First-principles data

Compound	System	Functional	Remark	Arrhenius activation energy Ea,des for desorption of the intact molecule, T = 250 °C [eV]	150 °C rate constant for desorption as the intact molecule, as log10(k/s⁻¹)	250 °C rate constant for desorption as the intact molecule, as log10(k/s⁻¹)	350 °C rate constant for desorption as the intact molecule, as log10(k/s⁻¹)
a-SiO2 with a surface OH coverage of 4.1 per nm²	methoxo(methyl)bis(methylcyclopentadienyl)hafnium adsorbed on a full inhibitor layer of trimethoxy(propyl)silane (bound by Si(nPr)(OMe)3 + H* → SiC5H13O2* + CH4O; 2.8 per nm²), less one molecule per cell,, 1.45 nm² cell	transition-state theory on HSE06-D3(BJ)//r²SCAN+rVV10	not checked against measurements; one patch of a glass that a learned potential made; the slab has a lower form; with estimated vibrations	0.79	9.3	11.1	12.3